DFT (r2SCAN) predicts that Sc₃PdN (Cmcm, No. 63) has a bulk resistivity times mean free path along the axis where the product is largest of 44.1 ×10⁻¹⁶ Ω m² and a current spin polarisation P of 22 %.

DFT (r2SCAN) predicts that Sc5MgIr6 (Immm) has a G-modulus of 86.3 GPa, a Young modulus of 222 GPa, a Poisson's ratio ν of 0.29, a crystal density of 12 g/cc, a bulk modulus of 176 GPa and a universal elastic anisotropy (AU) of 0.04.

r2SCAN+rVV10 gives iron indium selenide (FeIn₂Se₄) (I4̄, No. 82) a me* in the ab plane of 3.0 m_e and a me* along c of 1.7 m_e.

DFT (r2SCAN) gives La₂PdCu₃Ge₄ (P4̄m2, No. 115) an ε1 at 633 nm of 0.53 and an optical dielectric constant (imaginary part, 633 nm) of 17.

DFT (r2SCAN) gives TaNi₁₂Ge₃ (P4/mmm, No. 123) a 5d-projected local density of states at the Fermi level per eV per tantalum atom of 0.097, a 3d-projected local density of states at the Fermi level per eV per nickel atom of 0.22, a 4s-projected local density of states at the Fermi level per eV per germanium atom of 0.003 and a 4p-projected local density of states at the Fermi level per eV per germanium atom of 0.18.

DFT (r2SCAN) gives Cs₂TlIn₃F₁₂ (R3̄m, No. 166) an electric field gradient (EFG) Vzz at cesium nuclei of -3.05 ×10²¹ V/m², a (Vxx − Vyy)/Vzz at the Cs site of 0.00, a size of the Cs NMR quadrupolar coupling CQ of 0.253 MHz, a highest pure quadrupole resonance frequency of cesium of 0.054 MHz, an electric field gradient (EFG) Vzz at thallium nuclei of 8.59 ×10²¹ V/m² and a (Vxx − Vyy)/Vzz at the Tl site of 0.00.

DFT (r2SCAN) predicts that Ti5Ni4Ir (P4/mmm) has an average QTAIM charge of Ti of 1.36 e, an average QTAIM charge of Ni of -1.30 e and an average QTAIM charge of Ir of -1.60 e.

r2SCAN with spin–orbit coupling gives Cs₄GeSe₄ (P4₂/nmc, No. 137) a SOC-corrected r2SCAN band gap of 2.34 eV.

DFT (r2SCAN) gives ordered Hf₀.₅Ti₀.₅Pd₂Al (P6̄m2, No. 187) an elastic stiffness C11 of 250 GPa, an elastic stiffness C12 of 129 GPa, an elastic stiffness C13 of 113 GPa, an elastic stiffness C33 of 265 GPa and an elastic stiffness C44 of 32.6 GPa.

DFT (r2SCAN) gives the 193Ir Mössbauer spectrum of Zr6Fe2Ir (Immm) a mean isomer shift δ with respect to metallic iridium of 1.72 mm/s.

DFT (r2SCAN) gives SrCu₂Zn₉ (I4₁/amd, No. 141) a spectral width of the indefinite-permittivity range of 0.00 eV and a mean ε2 over 800–2500 nm (interband only, no Drude term) of 51.

DFT (r2SCAN) gives CaPt₄Zn₄ (P4₂/nmc, No. 137) an unscreened Drude plasma frequency ħω_p of 4.18 eV, a minimum unscreened ħω_p over polarizations of 3.48 eV, a lowest plasmon energy of 11.45 eV, a localized surface plasmon resonance quality factor −ε1/ε2 at 633 nm of 0.12, a solar absorptance of an opaque sample of 39 % and a fraction of daylight transmitted by a 10-nm-thick film of 27 %.

r2SCAN shifted to the HSE06 gap predicts that CeHgV₂O₈ (I4̄m2, No. 119) has a RI at 589 nm (polarization ⊥ c) of 2.35 and a refractive index along the c axis at 589 nm of 2.49.

r2SCAN+rVV10 gives CaBr₂·6H₂O (P321, No. 150) a me* in the ab plane of 0.42 m_e and a me* along c of 0.43 m_e.

hybrid DFT (HSE06) gives Rb₂NbBr₆ (I4/mmm, No. 139) a calculated smallest direct band-gap energy Eg,dir of 1.45 eV.

DFT (r2SCAN) predicts that YNi₃ZnB (P6/mmm, No. 191) has a bulk modulus of 154 GPa.

DFT (r2SCAN) gives V6InGe (Pm-3) a largest spin magnetic moment in an atom-centered sphere of 1.32 Bohr magnetons.

DFT (r2SCAN) gives Sc₈P₄Se₃ (C2/m, No. 12) an electronic density of states at the Fermi level N(EF) of 0.46 per eV per atom.

hybrid DFT (HSE06) predicts that MnGeSe₃ (P2₁/m, No. 11) has a calculated E_gap of 0.00 eV.

DFT (r2SCAN) predicts that Ag₆SeF₅ (C2/m, No. 12) has a L* of 47, a CIE 1976 a* coordinate of -1, a color parameter b* of 2 and a CIELAB chroma C* of 2.

DFT (r2SCAN) gives LaCu₃Zn₂ (Cmmm, No. 65) a ΔHf of -0.26 eV/atom.

r2SCAN+U gives SrCu₃Hf₄O₁₂ (Im3̄, No. 204) a (Vxx − Vyy)/Vzz at the Hf site of 0.00, a size of the Hf NMR quadrupolar coupling CQ of 62.3 MHz, a highest pure quadrupole resonance frequency of hafnium of 13.4 MHz, an electric field gradient (EFG) Vzz at oxygen nuclei of 4.17 ×10²¹ V/m², a (Vxx − Vyy)/Vzz at the O site of 0.37 and a size of the O NMR quadrupolar coupling CQ of 2.58 MHz.

DFT (r2SCAN) gives BaLa2Sc2O7 (P42/mnm) a B/G of 1.97, a speed of sound (longitudinal) of 6.37 km s⁻¹, a transverse speed of sound of 3.51 km s⁻¹, a mean sound velocity vm of 3.91 km s⁻¹, a Debye temperature (ΘD) of 476 K and a minimum lattice thermal conductivity κ_min of 1.2 W m⁻¹ K⁻¹.

DFT (r2SCAN) gives La2Pt6Al (P-3m1) a 5d-projected local density of states at the Fermi level per eV per lanthanum atom of 0.23, a 4f-projected local density of states at the Fermi level per eV per lanthanum atom of 0.027, a 5d-projected local density of states at the Fermi level per eV per platinum atom of 0.16 and a 3p-projected local density of states at the Fermi level per eV per aluminum atom of 0.22.

DFT (r2SCAN) gives Zr4Al3 (P6/mmm) a mean Zr Bader volume of 19.1 Å3 and a mean Al Bader volume of 20.6 Å3.

DFT (r2SCAN) gives VIrPtZn (P4mm) a calculated Eg (with SOC) of 0.00 eV.

r2SCAN+U predicts that CuMn₂V₃(PO₄)₆ (P1, No. 1) has a logarithmic volume derivative of the magnetic moment of 0.14 and a bulk modulus of 129 GPa.

DFT (r2SCAN) gives TbAuAl (Pnma) an intensity reflection coefficient at 450 nm of 45 %, an intensity reflection coefficient at 550 nm of 52 %, an intensity reflection coefficient at 633 nm of 58 % and an intensity reflection coefficient at 650 nm of 58 %.

DFT (r2SCAN) predicts that NbRhGe (Pnma) has a mean ε2 over 800–2500 nm (interband only, no Drude term) of 43.

r2SCAN+U predicts that TlWF₆ (P1̄, No. 2) has an average QTAIM charge of Tl of 0.95 e, an average QTAIM charge of W of 3.19 e and an average QTAIM charge of F of -0.69 e.

DFT (r2SCAN) predicts that VMnPd₃ (C2/c, No. 15) has an electric field gradient (EFG) Vzz at vanadium nuclei of 0.81 ×10²¹ V/m², a (Vxx − Vyy)/Vzz at the V site of 0.78, a size of the V NMR quadrupolar coupling CQ of 1.02 MHz, a highest pure quadrupole resonance frequency of vanadium of 0.205 MHz, an electric field gradient (EFG) Vzz at manganese nuclei of 0.95 ×10²¹ V/m² and a (Vxx − Vyy)/Vzz at the Mn site of 0.98.

DFT (r2SCAN) gives Zr₂Be₂Zn (Cmmm, No. 65) a size of the Be NMR quadrupolar coupling CQ of 0.403 MHz, a highest pure quadrupole resonance frequency of beryllium of 0.221 MHz, an electric field gradient (EFG) Vzz at zinc nuclei of 4.15 ×10²¹ V/m², a (Vxx − Vyy)/Vzz at the Zn site of 0.97, a size of the Zn NMR quadrupolar coupling CQ of 12.2 MHz and a highest pure quadrupole resonance frequency of zinc of 3.25 MHz.